Simulation summary

the reaction TaNF3* → TaNF2* + F* on N-terminated ε-TaN(10-11) was studied in rev-vdW-DF2 (remark: this method missed its lab check), where its activation energy from the adsorbed reactant equals 0.48 eV.